First-principles data

At the ωB97M-V//ωB97X-D3(BJ) level, the reactant complex (RC) of the protolysis RuCl2(CO)3(g) + HI(g) → RuClI(CO)3(g) + HCl(g) (in the singlet electronic state) (remark: not checked against measurements) shows an enthalpy at 298 K relative to the separated reactants of -68.5 kJ/mol. According to binary-encounter-Bethe (BEB) theory on G0W0 levels//ωB97X-D3(BJ), gaseous GeCl2I (name: dichloroiodogermyl radical) (remark: not checked against measurements) has a total electron-impact ionization cross section at 10 eV of 0.0750 Å², a total electron-impact ionization cross section at 12 eV of 0.842 Å², a total electron-impact ionization cross section at 15 eV of 3.39 Å², a total electron-impact ionization cross section at 20 eV of 7.41 Å², a total electron-impact ionization cross section at 30 eV of 12.3 Å² and a total electron-impact ionization cross section at 50 eV of 15.4 Å². At the HSE06 at r²SCAN's lattice level, the complex formed by silicon replacing lanthanum and hafnium replacing lanthanum in hexagonal La2O3 (q = +2, 4-fold coordinated O site, C1 symmetry (nearly Cs)) shows a mean distance from Si to 4 O neighbours (for the defect's Si) of 1.656 Å. At the r²SCAN+rVV10 level, the etch step (*O)SiF3 + CF4(g) → *OCF3 + SiF4(g) (CF4 breaking the last Si-O back bond; once the site has reacted with 1 HF) on α-quartz SiO2(0001) with 9.7 F per nm² (1.44 nm² cell) (remark: so low a frequency is only rough) shows a lower bound on the transition state's imaginary frequency of 178 cm-1. According to transition-state theory on HSE06-D3(BJ)//r²SCAN+rVV10 with a CCSD(T) cluster correction, the etch step (*Ge)SiH(OH)2 + H2O(g) → *GeH + SiH(OH)3(g) (H2O breaking the last Si-Ge back bond) on (111)-oriented germanium in which every top surface atom carries one H atom (in-plane cell area of 1.25 nm²) (remark: r2SCAN+rVV10 missed its lab check on barriers) has a log10 of the rate of crossing the barrier in s⁻¹ (from the gas at 1 Torr, per free site, 25 °C) of -13.2, a log10 of the rate of crossing the barrier in s⁻¹ (from the gas at 1 Torr, per free site, 250 °C) of -6.6, a log10 of the rate of crossing the barrier in s⁻¹ (from the gas at 1 Torr, per free site, 600 °C) of -3.0, a log10 of the rate constant of crossing the barrier in s⁻¹ (from the adsorbed state, 25 °C) of -8.2, a log10 of the rate constant of crossing the barrier in s⁻¹ (from the adsorbed state, 250 °C) of 0.5 and a log10 of the rate constant of crossing the barrier in s⁻¹ (from the adsorbed state, 600 °C) of 5.1. At the r2SCAN level, Cl substituting for C at the Si-core basal-plane 90° Shockley partial in SiC (space group P63mc, no. 186) (4H polytype, Burgers vector 1/3⟨1-100⟩, line along ⟨11-20⟩, glide plane (0001), core structure: glide set, with the double-period reconstruction, one defect per 12.3 Å of line) (remark: this method missed its lab check in Si) shows a binding energy to the dislocation (positive if they attract, charge +3) of 1.51 eV, a binding energy to the dislocation (positive if they attract, charge +2) of 1.53 eV, a binding energy to the dislocation (positive if they attract, charge +1) of 1.60 eV, a binding energy to the dislocation (positive if they attract, charge 0) of 1.70 eV and a binding energy to the dislocation (positive if they attract, charge -1) of 1.85 eV. At the BEEF-vdW on rev-vdW-DF2 geometries level, an ordered monolayer of the carboxylic acid C12H22O2 (R-COOH → RCOO* + H*, R = undec-10-enyl, H* on a surface anion) on unpassivated (110) face of rutile-structured TiO2 (2-molecule cell, 3.49 molecules/nm²) (remark: not checked against measurements; sensitive to the slab's thickness; protons moved, so the layer isn't quite the equation's product) shows a reaction energy per molecule (from the uncoated surface and the gas, negative if favourable) of -1.84 eV. At the r²SCAN+rVV10//rev-vdW-DF2 level, the surface reaction SiH4* → SiH3* + H* on silicon-terminated NbSi2(10-12) precovered with 7.8 CH3O/nm² (A = 1.53 nm²) (remark: the same calculation in rev-vdW-DF2 missed its lab check on clean surfaces' barriers; the surface itself rearranges; an adsorbed state may be short-lived; it may split as it lands; the layer rearranges into a higher form than its reference, and a lower one may exist; no saddle was found on the path) shows an energy of the proposed path's top above the adsorbed reactant of 0.53 eV. According to BEEF-vdW on rev-vdW-DF2 geometries, an ordered monolayer of the carboxylic acid C19H38O2 (R-COOH → RCOO* + ½ H2, R = octadecyl) on uncoated beta-Mo2N(001) (1-molecule cell, 5.54 molecules/nm²) (remark: not checked against measurements; r2SCAN+rVV10's magnetism here may be an artefact; the uncoated surface has a lower, rebuilt form) has a reaction energy per molecule (from the uncoated surface and the gas, negative if favourable) of -2.98 eV. At the PBEsol at r²SCAN's lattice level, the complex formed by silicon replacing zirconium and germanium replacing zirconium in baddeleyite (ZrO2) (charge -2, C1 symmetry, local vibrational mode: the 2nd highest of 3) (remark: its lab check passed, but had no case like this; the structure may be metastable in r2SCAN) shows a harmonic wavenumber of 877 cm-1. At the PBEsol on r²SCAN geometries level, substitutional Ga on the Ni site in amorphous Ni60Nb40 (sample mean, one value per site) (remark: not checked against measurements; a learned potential made the glass; only 2 sites gave a value; sites were chosen for an easy hop of the host's atom) shows a binding energy to a neighbouring Ni vacancy (positive if they attract) of 0.15 eV and a barrier to hop into a neighbouring Ni vacancy of 0.10 eV. At the LDA on PBEsol geometries level, Al randomly substituted for Ni in Ni3Al (space group Pm-3m, no. 221) (defect concentration 8% on the Ni sublattice, 5.8 per 100 sites overall, FM starting configuration) (remark: any ferromagnetism of this host is weak, and may not be real) shows a mean size of an atom's magnetic moment of 0.00 μB and a largest size of an atom's magnetic moment of 0.01 μB.